DD-RSH-CAM gives an Ir substitutional on Hf in monoclinic HfO2 a shortest Ir–O bond length, q = 0 of 1.93 Å, a displacement of Ir from the lattice site in charge state 0 of 0.22 Å, a shortest Ir–O bond length, q = -1 of 1.99 Å, a displacement of Ir from the lattice site in charge state -1 of 0.29 Å, a shortest Ir–O bond length, q = -3 of 1.99 Å and a displacement of Ir from the lattice site in charge state -3 of 0.94 Å.
DFT (r2SCAN) predicts that an Ir substitutional on Sn in rutile SnO2 (P4_2/mnm, No. 136) has a shortest Ir–O bond length, q = +3 of 1.88 Å, a displacement of Ir from the lattice site in charge state +3 of 0.00 Å, a shortest Ir–O bond length, q = +2 of 1.91 Å, a displacement of Ir from the lattice site in charge state +2 of 0.00 Å, a shortest Ir–O bond length, q = +1 of 1.96 Å and a displacement of Ir from the lattice site in charge state +1 of 0.00 Å.
DD-RSH-CAM gives an Ir substitutional on Ti in anatase TiO2 (remark: this charge state isn't settled) a shortest Ir–O bond length, q = +4 of 1.76 Å, a displacement of Ir from the lattice site in charge state +4 of 0.10 Å, a shortest Ir–O bond length, q = +3 of 1.87 Å, a displacement of Ir from the lattice site in charge state +3 of 0.08 Å, a shortest Ir–O bond length, q = +2 of 1.89 Å and a displacement of Ir from the lattice site in charge state +2 of 0.01 Å.
DFT (r2SCAN) predicts that Ir on Ga's site in β-Ga2O3 (C2/m) (on the 4i site with 6 O neighbours at a mean 2.00 Å) has a shortest Ir–O bond length, q = +2 of 1.94 Å, a displacement of Ir from the lattice site in charge state +2 of 0.06 Å, a shortest Ir–O bond length, q = +1 of 1.97 Å, a displacement of Ir from the lattice site in charge state +1 of 0.08 Å, a shortest Ir–O bond length, q = 0 of 2.05 Å and a displacement of Ir from the lattice site in charge state 0 of 0.07 Å.